First-principles data

single Mn adatom at an A step (with a square microfacet) of Zn(0001) / RPBE (remark: the same calculation in r2SCAN+rVV10 missed its lab check on barriers; the adatom is metastable, as it's lower once it enters or rearranges the surface) / E_a for hopping along the step foot: 0.040 eV